## interstitial B at the Σ5 (310)[001] symmetric tilt grain boundary in RuAl with the CsCl structure, area per solute atom of 0.84 nm²
GGA-PBEsol results
remark: not checked against measurements
ΔE_seg for the preferred segregation site, vs an interstitial site in bulk RuAl (<0 = bound): -1.39 eV